Computed values

Within PBEsol, Ti2CuAl3 in R-3m, no. 166 (+2.25% biaxial strain in the (11-20) plane, other dimensions held) is found to have a calculated energy gap of 0.00 eV.

Within HSE06, Ta2Pt3 in I4/mmm is found to have a N(E) within ~0.2 eV of EF of 0.469 states/eV per atom, a G_VRH of 118.1 GPa, a polycrystalline Young's modulus (Hill) of 307.4 GPa, a second-order elastic constant C11 of 481.6 GPa, a second-order elastic constant C12 of 101.7 GPa and a second-order elastic constant C13 of 181.3 GPa.

ordered SnS0.5Te0.5 in Pmn21, no. 31 was studied in r²SCAN+rVV10, where its lattice parameter along the a axis equals 4.180 Å, its b-axis length equals 11.63 Å, its lattice parameter c equals 4.723 Å, its crystallographic density Dx equals 5.745 g/cm³, its mean distance to the closest neighbouring atom equals 2.766 Å and its mean nearest-neighbour (NN) distance of tellurium for a coordination number of 3 equals 2.946 Å.

Within SG4, Ti2PtIrCu2Al2 in P-4m2, no. 115 (remark: doubtful: the average over energy may be far from the value at the Fermi level itself, and can even change the other way) is found to have a N(E) within ~0.2 eV of EF of 0.634 states/eV per atom.